DFT results

a single Mo adatom on Cu(100) with Ag in a quarter of its top layer was studied in RPBE (remark: the same calculation in r2SCAN+rVV10 missed its lab check on metal adatoms; the adatom is metastable, as it's lower once it enters or rearranges the surface; the added element's arrangement is assumed), where its adatom adsorption energy E_ads (gas-phase atom as zero, negative if bound) equals -2.004 eV.